We ran GGA-PBEsol on monoclinic Ce2CuAgO2S2 (space group P21/m) (2 + 2 superlattice) and found that its mass per unit volume is 6.992 g/cm^3, its average nearest-neighbor distance is 2.379 Å, its lattice constant a is 7.738 Å, its b lattice parameter is 3.811 Å, its c-axis length is 8.853 Å and its conventional unit cell angle β is 94.78 deg.